Q: What does PBEsol ΔSCF on r2SCAN+rVV10 geometries give for a surface Ti atom (bonded to 8 Si, and to F of the adsorbate; 0.1 Å above the adsorbate-free surface's top heavy atom) beside adsorbed atomic F on TiSi2(001) (Strukturbericht C54, clean surface) (at a coverage of 0.64/nm²) (remark: its lab check passed, but had no case like this; the thin slab distorts; the surface is metastable, as it has a lower form)?
A: The XPS chemical shift of Ti 2p3/2 from the substrate component is 1.08 eV.

Q: What does r2SCAN ΔSCF on r2SCAN+rVV10 geometries give for a surface Ti atom (bonded to 5 N, and to O of the adsorbate; 0.2 Å above the adsorbate-free surface's top heavy atom) beside intact adsorbed MeCHO on bare TiN (100) substrate (at a coverage of 0.86/nm²) (remark: its lab check passed, but had no case like this)?
A: The XPS chemical shift of Ti 2p3/2 from the substrate component is 0.77 eV, the Ti 2p3/2 initial-state shift vs. the substrate line is 0.59 eV and the final-state (screening) contribution to the Ti 2p3/2 binding energy shift from the substrate line is 0.18 eV.